Computed values

Formula & Space group & System & Method & Conduction-band effective mass [m₀] \\
\hline
C3H9ClSi & P2_1/m & under an applied pressure of 4 GPa & r2SCAN+D3(BJ) & 1.12 \\
ZrNAt & Pmmn & - & HSE06+D3(BJ) & 0.41 \\
Cd3Hg5O8 & P1 & under an applied pressure of 4 GPa & rev-vdW-DF2 & 2.61 \\
Pb2OF2 & P4_2/nmc & fixed Sn2OF2 cell & PBEsol & 0.44 \\